{"formula": "Ba2Pt2Ag", "sg": "Immm", "xc": "DFT-r2SCAN", "mean Bader basin volume (Ba) [Å³]": 26.1, "mean Bader basin volume (Pt) [Å³]": 27.5, "mean Bader basin volume (Ag) [Å³]": 24.4}
{"formula": "Rb3PaF8", "sg": "I4/mmm", "xc": "DFT-r2SCAN", "mean Bader basin volume (Rb) [Å³]": 25.4, "mean Bader basin volume (Pa) [Å³]": 14.9, "mean Bader basin volume (F) [Å³]": 15.9}
{"formula": "h-MgO", "sg": "P63/mmc", "xc": "DFT-r2SCAN", "mean Bader basin volume (Mg) [Å³]": 4.8, "mean Bader basin volume (O) [Å³]": 17.2}
{"formula": "In5Sb", "sg": "Cmmm", "xc": "DFT-r2SCAN", "mean Bader basin volume (In) [Å³]": 26.6, "mean Bader basin volume (Sb) [Å³]": 30.9}
{"formula": "AgAl5Se8", "sg": "C2", "xc": "DFT-r2SCAN", "mean Bader basin volume (Ag) [Å³]": 22.5, "mean Bader basin volume (Al) [Å³]": 6.5, "mean Bader basin volume (Se) [Å³]": 36.6}
{"formula": "Ti3Nb2Al3", "sg": "Immm", "xc": "DFT-r2SCAN", "mean Bader basin volume (Ti) [Å³]": 12.8, "mean Bader basin volume (Nb) [Å³]": 19.5, "mean Bader basin volume (Al) [Å³]": 18.8}
{"formula": "TlInGa2I4", "sg": "P2/m", "xc": "r2SCAN+rVV10", "mean Bader basin volume (Tl) [Å³]": 33.0, "mean Bader basin volume (In) [Å³]": 31.9, "mean Bader basin volume (Ga) [Å³]": 24.7, "mean Bader basin volume (I) [Å³]": 46.9}
{"formula": "Ca7Bi3N2", "sg": "I4/mmm", "xc": "r2SCAN+rVV10", "mean Bader basin volume (Ca) [Å³]": 14.5, "mean Bader basin volume (Bi) [Å³]": 53.8, "mean Bader basin volume (N) [Å³]": 19.6}